DFT results

Q: What does PBE give for CuPt-ordered InGaP2 (R3m) (-3.6% biaxial strain in the (10-10) plane, other dimensions held)?
A: The strain energy is 34.41 meV atom⁻¹ and the average in-plane stress (σxx + σyy)/2 (tensile > 0) is -6.906 GPa.

Q: What does LDA give for cubic Rh3Cr (Pm-3m)?
A: The lowest ω_opt(Γ) (< 0 if imaginary) is 162.5 cm-1.

Q: What does revPBE+D3(BJ) give for hcp La (-0.8% (0001) biaxial strain) (remark: without LO-TO splitting)?
A: The top zone-centre optical mode is 88 cm-1.

Task: estimate the r2SCAN result for hexagonal Mo2TiC3 (P-6m2).
Answer: average DOS within approximately ±0.4 eV of the Fermi level 0.404 states/eV per atom